First-principles data

transition-state theory on optB88-vdW//r2SCAN+rVV10 run on pristine (100) surface of TiN, reaction MoCl5 → MoCl5* (between the inhibitors) at a full inhibitor layer of 1,2-ethanedithiol (bound by ethanedithiol → C2H5S2* + ½ H2; 3.4 per nm²), lateral cell area 1.78 nm², under 10 Pa of gas (remark: not checked against measurements; from a constrained structure, not a true saddle; its electronic state is in doubt; other bonds change too; the adsorbed precursor is ionized, so this holds only at about one per cell; the inhibitors move aside, over an unknown barrier; the product can fall back, so it assumes a further step that takes 1 s; the reference layer relaxed to a lower form; the top may be a constrained point on the way into the layer; with estimated vibrations) finished: log10 of net reaction events per site per second at 250 °C, disregarding competing reactions = 4.1, log10 of net reaction events per site per second at 400 °C, disregarding competing reactions = 2.4, log10 of net reaction events per site per second at 550 °C, disregarding competing reactions = -0.6
transition-state theory on r2SCAN+rVV10 run on methyl-terminated amorphous SiO2 with residual OH (2.8 Si-CH3 and 1.4 OH per nm²), a model of SiOCH, reaction O-H* + CoCp(CO)2 → O-Co(CO)2* + CpH (CoCp(CO)2 = dicarbonyl(cyclopentadienyl)cobalt) at a full inhibitor layer of acetic acid (bound by AcOH + OH* → C2H3O2* + H2O; 0.7 per nm²), lateral cell area 1.45 nm², under 10 Pa of gas (remark: not checked against measurements; one patch of a glass that a learned potential made; the slab may have a lower form; with estimated vibrations) finished: log10 of net reaction events per site per second at 150 °C, disregarding competing reactions = -22.8, log10 of net reaction events per site per second at 250 °C, disregarding competing reactions = -18.6, log10 of net reaction events per site per second at 350 °C, disregarding competing reactions = -15.8
transition-state theory on HSE06-D3(BJ)//r2SCAN+rVV10 run on hydroxylated monoclinic HfO2(-111) slab with a terminal OH density of 2.3 nm⁻² and a bridging OH density of 2.3 nm⁻², reaction O-H* + Ru(EtCp)2 → O-Ru(EtCp)* + EtCpH (Ru(EtCp)2 = bis(ethylcyclopentadienyl)ruthenium), lateral cell area 1.31 nm², under 10 Pa of gas (remark: r2SCAN+rVV10 missed its lab check on sticking probabilities; an upper limit) finished: log10 of net reaction events per site per second at 150 °C, disregarding competing reactions = -15.0, log10 of net reaction events per site per second at 250 °C, disregarding competing reactions = -10.8, log10 of net reaction events per site per second at 350 °C, disregarding competing reactions = -8.7, log10 of net reaction events per site per second at 450 °C, disregarding competing reactions = -7.5
transition-state theory on r2SCAN+rVV10 run on clean W(110) surface, reaction C4H4N* + H2 → pyrrole + H* at a full inhibitor layer of pyrrole (bound by pyrrole → C4H4N* + ½ H2; 4.7 per nm²), lateral cell area 1.48 nm², under 10 Pa of gas (remark: this method missed its lab check on layers' densities and losses; a barrierless path may exist; a lower path may exist; the loss may only thin the layer; the saddle may be that of another motion) finished: log10 of net reaction events per site per second at 150 °C, disregarding competing reactions = -6.9, log10 of net reaction events per site per second at 250 °C, disregarding competing reactions = -4.9, log10 of net reaction events per site per second at 350 °C, disregarding competing reactions = -3.5, log10 of net reaction events per site per second at 450 °C, disregarding competing reactions = -2.6
transition-state theory on r2SCAN+rVV10 run on amorphous Al2O3 with 7.2 F per nm², reaction F* + MoCl5 → Cl* + MoFCl4, 1.11 nm² cell, gas at 10 Pa (remark: this method missed its lab check on sticking probabilities; includes a rearrangement of the surface; one patch of a glass that a learned potential made; other bonds change too; the adsorbed molecule has a nearly broken bond; the product can fall back, so it assumes a further step that takes 1 s; the slab has a lower form; with estimated vibrations) finished: log10 of net reaction events per site per second at 150 °C, disregarding competing reactions = -0.1, log10 of net reaction events per site per second at 250 °C, disregarding competing reactions = 0.0, log10 of net reaction events per site per second at 350 °C, disregarding competing reactions = -1.4, log10 of net reaction events per site per second at 450 °C, disregarding competing reactions = -3.0
transition-state theory on rev-vdW-DF2//r2SCAN+rVV10 run on bare Ru(0001), reaction Ru(tmm)(CO)3 → Ru(tmm)(CO)3* (between the inhibitors; Ru(tmm)(CO)3 = tricarbonyl(trimethylenemethane)ruthenium) at a full inhibitor layer of (tert-butyl)(dimethylamino)dimethylsilane (bound by SiMe2(tBu)(NMe2) → SiC8H20N* + ½ H2; 1.9 per nm²), 1.57 nm² cell, gas at 10 Pa (remark: not checked against measurements; from a constrained structure, not a true saddle; the inhibitors move aside, over an unknown barrier; the top may be a constrained point on the way into the layer; with estimated vibrations) finished: log10 of net reaction events per site per second at 150 °C, disregarding competing reactions = -16.1, log10 of net reaction events per site per second at 250 °C, disregarding competing reactions = -13.4, log10 of net reaction events per site per second at 350 °C, disregarding competing reactions = -11.5
transition-state theory on r2SCAN+rVV10 run on clean Cu(111) surface, reaction [C4H9S]* + Ru(acac)2(CO)2 → acac* + [C4H9S]Ru(acac)(CO)2 (Ru(acac)2(CO)2 = bis(acetylacetonato)dicarbonylruthenium) at a full inhibitor layer of butanethiol (bound by BuSH → C4H9S* + ½ H2; 6.1 per nm²), less one molecule per cell,, lateral cell area 1.48 nm², under 10 Pa of gas (remark: not checked against measurements; a lower path may exist; a surface atom is drawn up, over an unknown barrier; an inhibitor lifts off the surface, over an unknown barrier; from a constrained structure, not a true saddle; the final products' energy is unknown; with estimated vibrations) finished: log10 of net reaction events per site per second at 150 °C, disregarding competing reactions = -49.9, log10 of net reaction events per site per second at 250 °C, disregarding competing reactions = -40.8, log10 of net reaction events per site per second at 350 °C, disregarding competing reactions = -34.5
transition-state theory on r2SCAN+rVV10 run on bare Mo(110), reaction MoO2Br2 → MoO2Br* + Br* at a full inhibitor layer of butanethiol (bound by BuSH → C4H9S* + ½ H2; 5.9 per nm²), 1.54 nm² cell, gas at 10 Pa (remark: not checked against measurements; from a constrained structure, not a true saddle; other bonds change too; the adsorbed precursor is ionized, so this holds only at about one per cell; the inhibitors move aside, over an unknown barrier; the top may be a constrained point on the way into the layer; with estimated vibrations) finished: log10 of net reaction events per site per second at 250 °C, disregarding competing reactions = -12.0, log10 of net reaction events per site per second at 400 °C, disregarding competing reactions = -9.5, log10 of net reaction events per site per second at 550 °C, disregarding competing reactions = -8.0
transition-state theory on optB88-vdW//r2SCAN+rVV10 run on clean Rh(111) surface, reaction Hf(NMe2)4 → Hf(NMe2)3* + NMe2* (Hf(NMe2)4 = tetrakis(dimethylamido)hafnium) at a full inhibitor layer of butanethiol (bound by BuSH → C4H9S* + ½ H2; 7.0 per nm²), lateral cell area 0.99 nm², under 10 Pa of gas (remark: not checked against measurements; a structure isn't fully relaxed; a surface atom is drawn up, over an unknown barrier; from a constrained structure, not a true saddle; its electronic state is in doubt; r2SCAN+rVV10's magnetism here may be an artefact; the final products' energy is unknown; the top may be a constrained point on the way into the layer; with estimated vibrations) finished: log10 of net reaction events per site per second at 150 °C, disregarding competing reactions = -57.3, log10 of net reaction events per site per second at 250 °C, disregarding competing reactions = -47.7, log10 of net reaction events per site per second at 350 °C, disregarding competing reactions = -41.1